Mg2HgZn3S6 (Cm), neutral missing Zn atom (site 3 of 3), 36-atom supercell, elemental reference states
functional: LDA
remark: doubtful: it includes the strain energy of another functional's geometry
energy of formation: 3.92 eV

Ti10VSb5 (C2), neutral missing Sb atom (next to 8 Ti and 2 V), 32-atom supercell, elemental reference states
functional: PBEsol
energy of formation: 3.97 eV

Nb2AsP (Cm), neutral Nb vacancy (site 4 of 4), 24-atom cell, from the pure elements
functional: SevenNet-0 (machine-learned potential)
energy of formation: 1.94 eV

Sn2Ge5C (Pm), neutral interstitial H, 32-atom supercell, elemental reference states
functional: PBEsol
remark: doubtful: a reported test of magnetic order or of stability may not show what is said of it
energy of formation: -0.38 eV

Ba2MgZn3Ga4 (P-4m2), neutral Ba interstitial, 30-atom cell, from the pure elements
functional: LDA
remark: doubtful: it includes the strain energy of another functional's geometry
energy of formation: 1.89 eV

HfSnS2Te2 (P3m1), neutral missing S atom (next to 3 Hf), 24-atom supercell, elemental reference states
functional: rVV10
energy of formation: 4.43 eV

MgLaCuGa (F-43m), neutral La-on-Mg antisite defect, 32-atom supercell, elemental reference states
functional: optPBE-vdW
remark: doubtful: it includes the strain energy of another functional's geometry
energy of formation: 0.82 eV

CaPd6In6 (C2/m), neutral missing Pd atom (site 1 of 2), 26-atom supercell, elemental reference states
functional: r2SCAN
energy of formation: 1.52 eV